{"compound": "Nb8Co4SnSb3", "space_group": "Cm", "method": "PET-OMat-S (machine-learned potential)", "remark": "without LO-TO splitting", "top optical phonon [cm⁻¹]": 252}
{"compound": "wolframite-type MgMoO4", "space_group": "P2/c", "method": "SevenNet-l3i5 (machine-learned potential)", "remark": "without LO-TO splitting", "top optical phonon [cm⁻¹]": 829}
{"compound": "triclinic C18H12ClN3O3", "space_group": "P-1, No. 2", "method": "rVV10", "remark": "without LO-TO splitting", "top optical phonon [cm⁻¹]": 3208}
{"compound": "rhombohedral strontium titanium hydride SrTiH4", "space_group": "R-3m, No. 166", "method": "PBEsol", "remark": "without LO-TO splitting", "top optical phonon [cm⁻¹]": 1530}
{"compound": "triclinic C17H13F3O5S", "space_group": "P-1, No. 2", "method": "CHGNet 0.3.0+D3(BJ) (machine-learned potential)", "remark": "without LO-TO splitting", "top optical phonon [cm⁻¹]": 3172}
{"compound": "tetragonal intermetallic V2CuAl2Ga", "space_group": "I4/mmm, No. 139", "method": "PET-OMat-S (machine-learned potential)", "remark": "without LO-TO splitting", "top optical phonon [cm⁻¹]": 373}
{"compound": "orthorhombic SbPOCl8", "space_group": "Pnma, No. 62", "system": "at 1.5 GPa", "method": "HSE06+D3(BJ)", "remark": "without LO-TO splitting", "top optical phonon [cm⁻¹]": 1173}
{"compound": "Ga4AlAs5", "space_group": "I-4", "method": "LDA", "remark": "without LO-TO splitting", "top optical phonon [cm⁻¹]": 353}
{"compound": "orthorhombic In3AlP2Sb2", "space_group": "Amm2, No. 38", "method": "PBEsol", "remark": "without LO-TO splitting", "top optical phonon [cm⁻¹]": 355}
{"compound": "tetragonal gadolinium nickel phosphide GdNiP2", "space_group": "P4/nmm, No. 129", "method": "PET-OMat-S (machine-learned potential)", "remark": "without LO-TO splitting", "top optical phonon [cm⁻¹]": 333}
{"compound": "wurtzite MgTe", "method": "PBEsol", "remark": "without LO-TO splitting", "top optical phonon [cm⁻¹]": 261}
{"compound": "rhombohedral Mg5BeSSe5", "space_group": "R3, No. 146", "method": "PBEsol", "remark": "without LO-TO splitting", "top optical phonon [cm⁻¹]": 454}
{"compound": "monoclinic C10H4Cl4N2O2", "space_group": "C2/c, No. 15", "system": "at 3 GPa", "method": "r2SCAN+D3(BJ)", "remark": "without LO-TO splitting", "top optical phonon [cm⁻¹]": 3216}
{"compound": "tetragonal C4H12F2CuN20", "space_group": "P4nc, No. 104", "method": "HSE06+D3(BJ)", "remark": "without LO-TO splitting", "top optical phonon [cm⁻¹]": 3601}
{"compound": "tetragonal intermetallic VNi", "space_group": "P4/mmm, No. 123", "method": "MACE-MPA-0 (machine-learned potential)", "remark": "without LO-TO splitting", "top optical phonon [cm⁻¹]": 250}
{"compound": "hexagonal Ti4C2PSe", "space_group": "P-6m2, No. 187", "method": "PBEsol", "remark": "without LO-TO splitting", "top optical phonon [cm⁻¹]": 597}
{"compound": "Cd2Zn4SSe5", "space_group": "Cm", "method": "Stillinger-Weber (force field)", "remark": "without LO-TO splitting", "top optical phonon [cm⁻¹]": 417}
{"compound": "trigonal Sn4Cd2S3Te3", "space_group": "P3m1, No. 156", "method": "PET-OMat-S (machine-learned potential)", "remark": "without LO-TO splitting", "top optical phonon [cm⁻¹]": 204}
{"compound": "cubic Ni2SiGe", "space_group": "Fm-3m, No. 225", "system": "at 8 GPa", "method": "PBEsol", "remark": "without LO-TO splitting", "top optical phonon [cm⁻¹]": 255}
{"compound": "monoclinic Si2H2Cl4", "space_group": "P2_1/c, No. 14", "method": "SevenNet-0+D3(BJ) (machine-learned potential)", "remark": "without LO-TO splitting", "top optical phonon [cm⁻¹]": 2083}
{"compound": "rhombohedral indium gallium phosphide In6GaP7", "space_group": "R3, No. 146", "method": "SevenNet-l3i5+D3(BJ) (machine-learned potential)", "remark": "without LO-TO splitting", "top optical phonon [cm⁻¹]": 334}
{"compound": "rhombohedral PbInAsSe", "space_group": "R3m, No. 160", "method": "SevenNet-0 (machine-learned potential)", "remark": "without LO-TO splitting", "top optical phonon [cm⁻¹]": 186}
{"compound": "Co7Au", "space_group": "Fm-3m", "method": "SevenNet-0 (machine-learned potential)", "remark": "without LO-TO splitting", "top optical phonon [cm⁻¹]": 226}
{"compound": "Bi2O2ClBr", "system": "free-standing 2D crystal, +2% biaxial strain in its plane", "method": "PBEsol", "remark": "without LO-TO splitting", "top optical phonon [cm⁻¹]": 501}